GeO2/Ge(001) interface with a nearby oxygen vacancy (distance to interface 2 = 2.5 Å, in a-GeO2, Ge coordination number 2) was studied in HSE06 (remark: one site in one model; one charge is only metastable; not converged with the cell's size; this method missed its lab check), where its Fermi level above the amorphous GeO2 VBM at which charge states +1 and 0 have equal formation energy equals 2.57 eV and its separation between the amorphous GeO2 conduction-band edge and the +1/0 trap level, EC − Et equals 2.62 eV.